Calculated properties

* monoclinic H14B12O12 [#14]: r2SCAN+rVV10 ΔHf -1.13 eV atom⁻¹
* monoclinic WSe2 [#12]: r2SCAN+rVV10 Im ε_inter at ħω = 0.5 eV 24, Im ε_inter at ħω = 0.75 eV 19, Im ε_inter at ħω = 1 eV 12, Im ε_inter at ħω = 1.25 eV 7.9, Im ε_inter at ħω = 1.5 eV 7.5, Im ε_inter at ħω = 2 eV 5.9